Computed values

When hexagonal Fe₃Ru (space group P-6m2, #187) is calculated with DFT (r2SCAN), the formation energy per atom is 0.2 eV atom⁻¹.
When HfNi2B2 (space group C2/c) is calculated with DFT (r2SCAN), the magnetic moment is 0.0 μB per atom.
We ran DFT (r2SCAN) on tetragonal Ag₂MgGeTe₄ (space group I-42m, #121) and found that its formation energy per atom is -0.3 eV atom⁻¹.
We ran r2SCAN+rVV10 on tetragonal TlGaTe₂ (space group I4/mcm, #140) and found that its magnetic moment is 0.0 μB per atom.